First-principles data

* As vacancy near the interface of pseudomorphic In0.5Al0.5As on In0.5Ga0.5As(001), 0.7 Å into the In0.5Ga0.5As from interface 1, at a site bonded to 1 Al + 1 Ga + 2 In: HSE06 (remark: one site in one model; one charge is only metastable; the defect moves or rebonds away from this site; not converged with the cell's size; this method missed its lab check) thermodynamic charge transition level ε(-1/-3) referenced to the In0.5Ga0.5As valence band maximum 1.13 eV, CTL (-1/-3) depth below the In0.5Ga0.5As CBM -0.61 eV, thermodynamic charge transition level ε(-1/-3) referenced to the In0.5Al0.5As valence band maximum 1.35 eV, CTL (-1/-3) depth below the In0.5Al0.5As CBM -0.02 eV, thermodynamic charge transition level ε(-2/-3) referenced to the In0.5Ga0.5As valence band maximum 1.07 eV, CTL (-2/-3) depth below the In0.5Ga0.5As CBM -0.56 eV
* near-interface Ga vacancy, Al2O3 on (110) In0.5Ga0.5As, In0.5Ga0.5As side of interface 1 (upper (110) face, against Al2O3), 5.0 Å deep, coordinated by 4 As: HISS (remark: one site in one model; a metastable level in HSE06; the defect moves or rebonds away from this site; not converged with the cell's size; the same calculation in HSE06 missed its lab check) thermodynamic charge transition level ε(+1/0) referenced to the In0.5Ga0.5As valence band maximum 0.81 eV, thermodynamic charge transition level ε(0/-1) referenced to the In0.5Ga0.5As valence band maximum 0.66 eV